First-principles data

| crystal | space group | case | functional | remark | result |
|---|---|---|---|---|---|
| CaLiZrIn | F-43m, #216 | - | BEEF-vdW | - | formation enthalpy 0.00 eV atom⁻¹ |
| MoRu3Si4 | R3, #146 | - | BEEF-vdW | - | formation enthalpy -0.52 eV atom⁻¹ |
| Sc3Rh2 | P-3m1, #164 | in the Sc3Pt2 lattice | DFT (r2SCAN) | - | ρλ product along [001] 10.45 10⁻¹⁶ Ω m² |
| LaTiSiGe2 | I-4m2 | - | DFT-PBEsol | without LO-TO splitting | highest phonon wavenumber at q = 0 (without LO–TO splitting) 293 cm⁻¹ |